beta-SrCN₂ in No. 166
functional: r2SCAN
fixed-lattice dE_CBM/dT at 300 K: -0.33 meV/K
conduction band edge shift due to zero-point motion in a fixed cell: -185 meV
conduction band edge shift at 300 K (fixed lattice): -238 meV

Sr₂Hf₃O₈ in No. 12
functional: r2SCAN
VBM shift per unit temperature at 300 K excluding lattice expansion: 0.52 meV/K
zero-point shift ΔE_VBM without lattice expansion: 324 meV
valence band edge shift at 300 K (fixed lattice): 414 meV